DFT results

When Br/NiSi(010) (coverage 14.2 atoms nm⁻², clean starting surface, Pnma cell with b shortest) (periodic surface cell, 1.13 nm² in area) is calculated with r2SCAN+rVV10 (remark: a rebuilt layer, which a real surface needn't reach; the starting surface has a lower form), the mean net atomic charge (Bader) after modification, surface Si with 1 added Br neighbours is 0.87 e.